{"compound": "N DB with three Ga back bonds near the Al2SiO5/(0001) GaN interface", "system": "1.1 Å into the GaN from interface 2, the N face, (000-1), of GaN against Al2SiO5, total charge +1, reaction: among the atoms of N-H + H on an anion, a step that breaks N-H and O-H and forms N-H and O-H", "method": "HISS", "remark": "one path at one site in one model; a more direct path may be much lower; more than one step, with one saddle converged; not checked against measurements", "energy of the transition structure minus the summed energies of a lone neutral dangling bond, a gas-phase H2 molecule and a hole at the GaN VB maximum [eV]": -2.78}